{"formula": "aqueous-phase Hf–O bond scission by HF + H3O⁺ in the HfO2 model cluster HfF3-OHf(OH)3", "case": "3 further explicit waters, etchant at 1 mol/L, its parts already together, a path on which the metal first binds the new group", "xc": "LC-ωPBE-D3(BJ)/SMD//B3LYP-D4", "remark": "this method missed its lab check; a structure keeps a stray imaginary mode; includes the metal's uptake of water; the metal may hold too few waters; forms with a further bridge, which can be much lower, were left out", "Gibbs energy change ΔG for forming the prereaction complex from the separated reactants at 25 °C [kJ mol⁻¹]": -155.5}
{"formula": "Zr-N cleavage by F⁻(aq) in ZrF3-NH2 (oxidized Zr nitride surface, cluster model)", "case": "3 further explicit waters, etchant at 1 mol/L, a path on which the metal first binds the new group", "xc": "ωB97M-V/SMD//B3LYP-D4", "remark": "this method missed its lab check; includes the metal's uptake of water; the metal may hold too few waters", "Gibbs energy change ΔG for forming the prereaction complex from the separated reactants at 25 °C [kJ mol⁻¹]": -129.6, "free energy of the Zr–F bond-forming transition state TS1 relative to the isolated reactants at 25 °C [kJ mol⁻¹]": -105.1, "G_rel of the intermediate after coordination of a new non-water ligand to the metal and before bond cleavage (25 °C, reference: separated reactants) [kJ mol⁻¹]": -173.6, "Gibbs energy of the Zr–N cleavage transition state (TS2) at 25 °C measured from the reactants at infinite separation [kJ mol⁻¹]": -125.9, "Gibbs energy ΔG of the post-reactive complex relative to the reactants at infinite separation (25 °C) [kJ mol⁻¹]": -163.6}
{"formula": "aqueous Si-Si bond oxidation reaction Si(SiH3)F2-SiH3 + H2O2 (cluster model of silicon)", "case": "4 further explicit waters, etchant at 1 mol/L, multistep oxidation", "xc": "ωB97M-V/SMD//B3LYP-D4", "remark": "this method missed its lab check", "Gibbs energy change ΔG for forming the prereaction complex from the separated reactants at 25 °C [kJ mol⁻¹]": 23.7, "ΔG at 25 °C from the separated reactants to the first transition state (Si–O bond formation with hydrogen transfer) [kJ mol⁻¹]": 34.8, "relative Gibbs energy of the intermediate adduct (25 °C, separated reactants taken as zero) [kJ mol⁻¹]": 32.7, "G_rel of TS2 (Si–O formation + Si–Si scission + O–O scission + H transfer, 25 °C, zero at isolated reactants) [kJ mol⁻¹]": 58.9, "Gibbs energy ΔG of the post-reactive complex relative to the reactants at infinite separation (25 °C) [kJ mol⁻¹]": -523.4}
{"formula": "cleavage of the Si–O bond by H3PO4 in water for the Si(OH)2F-OSiH3 cluster model of SiO2", "case": "no further explicit waters, etchant at 1 mol/L, associative path", "xc": "ωB97M-V/SMD//B3LYP-D4", "remark": "this method missed its lab check", "Gibbs energy change ΔG for forming the prereaction complex from the separated reactants at 25 °C [kJ mol⁻¹]": 14.0, "free energy of the Si–O bond-forming transition state TS1 relative to the isolated reactants at 25 °C [kJ mol⁻¹]": 37.0, "free-energy difference at 25 °C (first intermediate, an adduct, minus separated reactants) [kJ mol⁻¹]": 31.7, "ΔG‡(TS2, H transfer) measured from the separated reactants at 25 °C [kJ mol⁻¹]": 59.8, "Gibbs energy ΔG of the 2nd intermediate (addition complex) relative to the infinitely separated reactants at 25 °C [kJ mol⁻¹]": 54.2, "G(TS3, Si-O breaking) − ΣG(isolated reactants) at 25 °C [kJ mol⁻¹]": 55.0}
{"formula": "aqueous Si–N cleavage of the Si(NHSiH3)2(NH2)-NH2 cluster model of SiN_x with water as the reactant and NH3 as the promoter", "case": "3 further explicit waters, etchant at 1 mol/L, associative path", "xc": "LC-ωPBE-D3(BJ)/SMD//B3LYP-D4", "remark": "this method missed its lab check", "Gibbs energy change ΔG for forming the prereaction complex from the separated reactants at 25 °C [kJ mol⁻¹]": 18.5, "ΔG at 25 °C from the separated reactants to the first transition state (Si–O bond formation with hydrogen transfer) [kJ mol⁻¹]": 67.0, "free-energy difference at 25 °C (first intermediate, an adduct, minus separated reactants) [kJ mol⁻¹]": 66.7, "Gibbs energy ΔG of the 2nd intermediate (addition complex) relative to the infinitely separated reactants at 25 °C [kJ mol⁻¹]": 9.2, "Gibbs energy ΔG of the post-reactive complex relative to the reactants at infinite separation (25 °C) [kJ mol⁻¹]": -28.4}
{"formula": "reaction in which HCl cleaves the W–N bond of WO2(OH)-NHWO2OH, a model fragment of an oxidised tungsten nitride surface, in an aqueous medium", "case": "3 further explicit waters, etchant at 1 mol/L, its parts already together, a path on which the metal first binds the new group", "xc": "PBE0-D3(BJ)/SMD//B3LYP-D4", "remark": "this method missed its lab check; includes the metal's uptake of water; the metal may hold too few waters; forms with a further bridge, which can be much lower, were left out", "Gibbs energy change ΔG for forming the prereaction complex from the separated reactants at 25 °C [kJ mol⁻¹]": -29.4, "free energy of the W–Cl bond-forming transition state TS1 relative to the isolated reactants at 25 °C [kJ mol⁻¹]": -7.1, "G_rel of the intermediate after coordination of a new non-water ligand to the metal and before bond cleavage (25 °C, reference: separated reactants) [kJ mol⁻¹]": -36.7, "Gibbs energy of the W–N cleavage transition state (TS2) at 25 °C measured from the reactants at infinite separation [kJ mol⁻¹]": -19.0, "Gibbs energy ΔG of the post-reactive complex relative to the reactants at infinite separation (25 °C) [kJ mol⁻¹]": -87.4}
{"formula": "the aqueous cleavage of the Sn-O bond of Sn(CH3)2(OH)-OSn(OH)2CH3 (a cluster model of a tin-oxo resist) by water", "case": "3 further explicit waters, in pure water, hydrolysis", "xc": "ωB97M-V/C-PCM//B3LYP-D4", "remark": "this method missed its lab check; includes the metal's uptake of water; the metal may hold too few waters; forms with a further bridge, which can be much lower, were left out", "Gibbs energy change ΔG for forming the prereaction complex from the separated reactants at 25 °C [kJ mol⁻¹]": -14.8, "Gibbs energy ΔG of the post-reactive complex relative to the reactants at infinite separation (25 °C) [kJ mol⁻¹]": 0.6}
{"formula": "Mo–O bond scission in MoO2(OH)-OMoO2OH, a molecular model of MoO3, via acidic hydrolysis with H3O⁺ in water", "case": "2 further explicit waters, etchant at 1 mol/L, hydrolysis", "xc": "r2SCAN-D4/SMD//B3LYP-D4", "remark": "this method missed its lab check; includes the metal's uptake of water; the metal may hold too few waters; forms with a further bridge, which can be much lower, were left out", "Gibbs energy change ΔG for forming the prereaction complex from the separated reactants at 25 °C [kJ mol⁻¹]": 20.7, "transition-state Gibbs energy measured from the separated reactants, for breaking of the Mo-O bond and transfer of H, 25 °C [kJ mol⁻¹]": 44.5, "Gibbs energy ΔG of the post-reactive complex relative to the reactants at infinite separation (25 °C) [kJ mol⁻¹]": 43.1}